{"formula": "Tl2SrTiS4", "sg": "Pmn21", "xc": "r2SCAN+rVV10", "calculated least direct gap with spin-orbit coupling [eV]": 2.05}
{"formula": "Hg2Cd2ZnTe5", "sg": "I-4m2, no. 119", "xc": "r2SCAN+rVV10", "calculated least direct gap with spin-orbit coupling [eV]": 0.22}